Simulation summary

SnMgSi2O6 in C2/c / SCAN / calculated Eg^dir 3.653 eV
Pb2SbNbO6 in Amm2, #38 / PBE0 / calculated Eg^dir 3.788 eV
Ti2SSe3, 2D sheet, in the Sn2SSe3 lattice / rev-vdW-DF2 / calculated Eg^dir 0.720 eV
Pb2SnTiO6 in P4mm, #99 / DFT (PBEsol) / calculated Eg^dir 2.223 eV